Computed values

BLYP gives sulvanite Cu3VS4 (space group P-43m) a highest phonon at Γ with LO-TO splitting of 425 cm⁻¹.
Experimentally, LiH (Fm-3m) has a zone-centre LO phonon of 1114 cm⁻¹. PBEsol predicts that rock-salt lithium hydride has a highest phonon at Γ with LO-TO splitting of 1080 cm⁻¹ and a LO phonon at Γ of 1080 cm⁻¹.
PBE0 predicts that thulium(III) phosphate (space group I41/amd) has a highest phonon at Γ with LO-TO splitting of 1211 cm⁻¹.
vdW-DF2 gives Sn4As3 (space group R-3m) (remark: the same as without the splitting, since it is a metal in vdW-DF2) a highest phonon at Γ with LO-TO splitting of 154 cm⁻¹.